Compound & Symmetry & experiment & Method & Computed E_gap [eV] \\
\hline
tetragonal Ga4SnBi2Te & I-42m & - & HSE06+D3 & 0.0 \\
ZrV2O7 & Pa-3 & optical gap 2.05 eV (ceramic, 298 K, UV-vis absorption) & G0W0 with spin-orbit coupling & 4.7 \\
Mg2CdTe3 & Cmc21 & - & DD-RSH-CAM with spin-orbit coupling & 3.0 \\
Sr2OI2 & Ibam & - & DFT-r2SCAN & 3.8 \\
monoclinic Au8SbO4(AsO4)7 & C2 & - & DFT-HSE06 & 3.6 \\
rock-salt LuS & Fm-3m & - & r2SCAN+rVV10 & 0.0 \\
MgCdS2 & Pmc21 & - & DFT-HSE06 & 3.3 \\
rhombohedral MgAl2Se2S2 & R-3m & - & DFT-HSE06 & 3.2 \\
CaB2O4(I) & - & - & DD-r2SCANH & 9.2 \\
rhombohedral HgInPSe & R3m & - & HSE06+D3 & 0.7 \\
triclinic Y16Bi15VO48 & P1 & - & DFT-HSE06 & 3.2 \\
GaSb3O6 & Cmc21 & - & DFT-HSE06 & 4.1 \\